Simulation summary

| formula | space group | system | method | result |
|---|---|---|---|---|
| Pd₈AuGe₂ | C2/m, no. 12 | (001) biaxial strain, ε = +1.5% | PBEsol | V/N 15.1 A^3/atom |
| CrAs₂ | Pa-3, no. 205 | - | PBEsol | net spin moment 0.86 μB/atom |
| Sc₃In₃WO₁₂ | R3, no. 146 | - | r2SCAN | orientationally averaged effective hole mass (harmonic average) 1.909 mₑ |
| XeC₂O₄F₂ | C2/m, no. 12 | at a pressure of 1.5 GPa | HSE06+D3(BJ) | calculated E_gap 4.68 eV |